Calculated properties

Formula  Symmetry  Functional  Remark  Reciprocal of the direction-averaged inverse hole effective mass [mₑ]
BaCaZr2O6  No. 121  r²SCAN  doubtful  1.375